Calculated properties

With PBEsol ΔSCF on HSE06 geometries, we obtain for a Si atom (bonded to 5 O at 1.65 to 1.81 Å; 1.8 Å from the defect's centre; 3.6 Å into the amorphous SiO2 from the interface) at an O dangling bond (backed by one Si) (charge -1; 4.0 Å into the amorphous SiO2 from the interface) in a stack of SiO₂/Si(001) interface (remark: atoms' shifts narrowly missed their lab check; one small model of the interface; the frozen core made Si's shifts 12% too large in test molecules) a XPS binding-energy shift of Si 2p from the same atom's defect-free value of -1.02 eV, an initial-state component of the Si 2p CLS vs. the same atom in the defect-free cell of -0.90 eV and a final-state relaxation contribution to the Si 2p BE shift vs. the same atom with no defect of -0.12 eV.